Computed values

Oᵢ migration in cubic Ni3 Si1 (Pm3̄m, cubic) (at the highest-energy saddle point for 3D diffusion, O coordinated by 4 Ni and 2 Si) was studied in DFT-r2SCAN, where its shortest O-Ni interatomic distance equals 1.94 Å, its shortest O-Si interatomic distance equals 1.94 Å, its shortest distance from O to any Ni site of the undistorted host lattice equals 1.73 Å and its O hop length equals 1.21 Å.